Computed values

Compound	Space group	Case	Theory	Remark	Result
rutile GeO2	P42/mnm	point defect Hg_Ge, net spin moment: 1 μB for charge -1, 0 μB for charge -2	HSE06	such energies were too low in their lab check	vertical emission energy if radiative (electron capture at charge -1) 0.39 eV; vertical photoionization energy (electron release from charge -2) 2.26 eV; vertical emission energy if radiative (hole capture at charge -2) 1.51 eV; vertical photoionization energy (hole release from charge -1) 3.39 eV
bare WC(0001), ending in W	-	ordered monolayer of the thiol C18H38S (R-SH → RS* + ½ H2, R = octadecyl), molecular coverage 5.47 nm⁻², 2 per periodic cell	rev-vdW-DF2	not checked against measurements	reaction energy per molecule (from the uncoated surface and the gas, negative if favourable) -3.64 eV; reaction energy per area (from the uncoated surface and the gas, negative if favourable) -19.9 eV/nm²; work function of the uncoated surface 5.15 eV
amorphous indium gallium zinc oxide with an atomic ratio of In:Ga:Zn = 1:4:1	-	O vacancy (charge +1; the missing O was bonded to 2 Ga and 1 Zn; nearest metals Ga at 1.7 Å, Zn at 1.7 Å, Ga at 2.9 Å, Ga at 3.1 Å and Ga at 3.3 Å)	HSE06	not checked against measurements; a learned potential made the glass	energy relative to the mean of the two neighbouring charge states (positive if this form is never stable) 0.81 eV
GaN	-	B_Ga-Cd_Ga, charge 0, spin 1/2, about C1 symmetry, nucleus: B with 4 N at 1.61 to 1.67 Å, part of the defect, 1.61 Å from the atom with the most spin	PBEsol on HSE06 geometries	-	isotropic ¹¹B hyperfine coupling a -10.2 MHz; axial ¹¹B hyperfine coupling b (A∥ = a + 2b) 0.98 MHz; net spin on the atom (in its Voronoi cell) -0.003 electrons
Ru(acac)3 adsorbed on Ru(10-15) precovered with 4.1 CH3 per nm²	-	1.69 nm² cell, acac: acetylacetonate	RPBE//rev-vdW-DF2	the same calculation in rev-vdW-DF2 missed its lab check on clean surfaces	adsorption energy (negative if bound) 1.95 eV; change in adsorption energy from the clean surface (positive if weaker) 3.40 eV
monoclinic ZrO2	P21/c	Y on Zr's site next to interstitial H, charge 0, atom: Zr with 7 O at 2.09 to 2.20 Å and 1 H at 2.36 Å, 2.4 Å from the defect	r²SCAN	-	Bader charge of Zr (ground state) 2.65 e; change in the Bader charge of Zr (from the perfect crystal) -0.01 e
chlorinated (-111)-oriented slab of monoclinic HfO2 with 9.2 × 10¹⁴ chlorine atoms per cm²	-	ligand transfer Cl* + Zn(CH3)2 → CH3* + ZnCl(CH3), which hands CH3 to a top Hf atom (originally bonded to 4 O and 3 Cl), cell area 1.31 nm²	RPBE//r2SCAN+rVV10	r2SCAN+rVV10 missed its lab check on barriers; a far lower form of the product probably exists; includes the strain of a crowded layer	reverse barrier (from the adsorbed products) 0.15 eV
CH3 on EtCp-precovered Rh(111) (1.9 EtCp/nm²)	-	A = 1.57 nm²	optB88-vdW//rev-vdW-DF2	the same calculation in rev-vdW-DF2 missed its lab check on clean surfaces; the clean surface's cell may differ in width	change in adsorption energy from the clean surface (positive if weaker) 0.01 eV
bare RuO2(110)	-	ordered monolayer of the alcohol C12H26O (R-OH → RO* + H*, R = dodecyl, H* on a surface anion), 5.1 molecules per nm², 2 per cell	optB88-vdW on rev-vdW-DF2 geometries	not checked against measurements; r2SCAN+rVV10's magnetism here may be an artefact; protons moved, so the layer isn't quite the equation's product; without spin, though the layer may be magnetic	reaction energy per molecule (from the uncoated surface and the gas, negative if favourable) -2.78 eV
InGaAs2	-	primary In recoil, ZB with CuAu ordering, 4 As nearest neighbours, 144-atom cell, 0 K, PKA direction [0.59 -0.24 1], 47° off the nearest-neighbour bond, straight-line miss distance 1.1 Å at the As atom 4.7 Å ahead, single run at 13.1 eV	PBEsol on r2SCAN geometries	not checked against measurements	energy stored in the relaxed damage 3.32 eV
bare r-SnO2(110) (rutile phase)	-	C atom (in C5HF6O2; bonded to 3 F and C; one of 2 alike) of reacted hexafluoroacetylacetone (enol) (split into C5HF6O2 (on Sn) and H (on O)), surface concentration Γ = 0.78 nm⁻²	r2SCAN ΔSCF on r2SCAN+rVV10 geometries	its lab check passed, but had no case like this; other products may be lower	core-level C 1s binding energy (from the vacuum level of the adsorbate-free surface, calibrated to one measured line) 298.01 eV
h-BN	P63/mmc	N on B's site, net spin 0 μB at charge 0 and 1 μB at charge -1	HSE06	a lower electronic state was found; the same atoms are lower as another defect; one vibration describes it poorly; such values missed their lab check	Huang Rhys factor (charge 0, from the geometry of charge -1) 34; effective phonon energy (charge 0, along the 0/-1 configuration coordinate) 67 meV; effective phonon energy (charge -1, along the 0/-1 configuration coordinate) 36 meV; emission width at 0 K (hole capture at charge -1) 0.58 eV
SiH2CH3 adsorbed on Ru/Si-terminated CsCl-type RuSi(110) precovered with 2.1 tmm per nm²	-	0.97 nm² cell, tmm: trimethylenemethane	optB88-vdW//rev-vdW-DF2	the same calculation in rev-vdW-DF2 missed its lab check on clean surfaces	formation energy (against CH4(g), SiH4(g) and H2(g)) -1.01 eV; change in adsorption energy from the clean surface (positive if weaker) 0.03 eV
the reaction Mo((CH3)3CN)2(N(CH3)2)2* → Mo((CH3)3CN)(N(CH3)2)2* + (CH3)3CN* on Mo(110) precovered with 14.3 Zn per nm²	-	1.75 nm² cell	harmonic transition-state theory on r2SCAN+rVV10//rev-vdW-DF2	the same calculation in rev-vdW-DF2 missed its lab check on clean surfaces' barriers; may be too fast, as any rise to the separated fragments isn't counted	log10 of the forward rate constant in s⁻¹ (200 °C) -6.8; log10 of the forward rate constant in s⁻¹ (300 °C) -3.6; log10 of the forward rate constant in s⁻¹ (400 °C) -1.4; log10 of the reaction probability per collision from the gas (300 °C) -11.4
hydroxylated α-Al2O3(0001), with 15.3 bridging OH per nm²	-	band of the O-H stretch of OH bonded to two Al (3 modes per cell) at the reacting site after the step O-H* + HfI4 → O-HfI3* + HI, 1.4 nm² cell	PBEsol	such values missed their lab check in r2SCAN+rVV10; the product may have lower forms	harmonic wavenumber (intensity-weighted mean) 3654 cm-1
vitreous Ta2O5	-	reaction Ta-O + HBr → Ta-Br + H-O of one molecule with one Ta-O bond, at one Ta–O–Ta bridge of 147° chosen for a low-energy transition state and product, scissile bond 1.9 Å, 5 O around the attacked Ta, 2 Ta around the leaving O	r2SCAN on r2SCAN+rVV10 geometries	barely checked against measurements; a learned potential made the glass; probably about 0.2 eV too low, to judge by coupled cluster on molecules; the search is unsure in glasses with a metal; the attacked bond doesn't fully break	transition-state energy (relative to the free gas and the empty glass) 1.04 eV; activation barrier (from the molecule's lowest state beside the bond) 0.23 eV
Nb	Im-3m	interstitial chlorine atom at the 1/2⟨111⟩ edge dislocation, 1/2⟨111⟩(110) slip system, dislocation line along ⟨112⟩, one defect every 8.0 Å along the dislocation	r2SCAN on PBEsol geometries	this method missed its lab check in other metals	binding energy to the dislocation (positive if they attract) 1.06 eV
amorphous ternary oxide containing indium and zinc in a mole ratio of 2 to 1	-	O atom (bonded to 4 In; 3.96 Å from the defect) at interstitial H (charge +1; as a hydroxyl; nearest metals Zn at 2.4 Å, Zn at 2.5 Å, In at 2.6 Å, Zn at 2.6 Å and Zn at 3.0 Å)	r²SCAN	not checked against measurements; a learned potential made the glass; without the cell's charged background, about 0.2 eV higher per unit of positive charge; with the core hole its sign may differ	initial-state O 1s binding-energy shift (relative to its element's mean in the defect-free film) 0.21 eV; initial-state O 1s binding-energy shift (relative to the same atom without the defect) -0.01 eV
germanium-silicon bond oxidation by an aqueous etchant of H2O2 plus HCl in the GeH2(OH)-SiH3 cluster used to model SiGe	-	stepwise oxidation by 1 molar preassociated etchant with 3 added explicit waters	ωB97M-V/SMD//B3LYP-D4	this method missed its lab check	electronic energy of the reactant complex relative to the separated reactants -46.7 kJ/mol; electronic energy of the first transition state relative to the separated reactants (Si-O forms and H transfer) 9.2 kJ/mol; electronic energy of the first intermediate relative to the separated reactants (with the bond whole) 7.0 kJ/mol; electronic energy of the second intermediate relative to the separated reactants (with the bond broken and nothing in its place) -1.4 kJ/mol; electronic energy of the third transition state relative to the separated reactants (Ge-O forms, O-O breaks and H transfer) 40.5 kJ/mol; electronic energy of the product complex relative to the separated reactants -507.6 kJ/mol
OH adsorbed on α-cristobalite SiO2(101) with 4.9 OCH3 per nm²	-	coverage 0.61 per nm², reacted: OH2 (with H from the surface, unbound)	RPBE-D3//r2SCAN+rVV10	not checked against measurements; other products may be lower	reactive adsorption energy from the gas (negative if exothermic) -1.30 eV
crystalline silicon (Fd-3m) with 3.9×10²⁰ cm⁻³ of vanadium impurities occupying 0.781% of the lattice sites	-	periodic dopants in charge state q = 0, undoped lattice parameters from r2SCAN, w/o SOC	r²SCAN	not checked against measurements; its carriers are neither clearly free nor bound	mean energy of the minority-spin V d level in the conduction band (above the valence band edge) 2.17 eV; bottom of the minority-spin V d level in the conduction band (above the valence band edge) 1.60 eV; top of the minority-spin V d level in the conduction band (above the valence band edge) 2.76 eV; filling of the minority-spin V d level in the conduction band 0.0 %; share on V of the minority-spin V d level in the conduction band 33 %
ferroelectric t-PbTiO3(001) (P4mm) between (001)-oriented rhodium plates with no voltage across them	-	thickness 16 cation planes, TiO2 at the lower interface and PbO at the upper, fcc Rh at the film's in-plane lattice constant, abrupt interfaces, one domain, P↓ pointing away from the top interface	r2SCAN+rVV10	not checked against measurements; carriers spilled into the film in r2SCAN+rVV10, so barriers and fields reflect a pinned band edge, not the interface	out-of-plane zero-field polarization of the structure in the film's middle 65.3 μC/cm²; electric displacement field in the film's middle 62.7 μC/cm²
a shorted capacitor of wurtzite Al0.75Y0.25N (0001) between C-ended TaC(111) electrodes	-	8 cation planes thick, ordered alloy with zigzag chains of the rarer cation, rock-salt TaC strained to fit the film, abrupt single-domain model	LDA on r2SCAN+rVV10 geometries	not checked against measurements; the electrode is strained by up to 6.2%	out-of-plane electric field in the film (negative if it opposes the polarization) 4.5 MV/cm
Si/Ti-terminated TiSi(210) with H at the transition state for inward diffusion	-	axes b < c < a, 1.0 H atoms/nm², between its most stable site on the surface and that up to 2.15 Å deep	rev-vdW-DF2	-	height of H above the clean surface's top atoms -0.59 Å; distance from H to the nearest Si 1.68 Å; distance from H to the nearest Ti 1.79 Å; Bader charge of H -0.72 e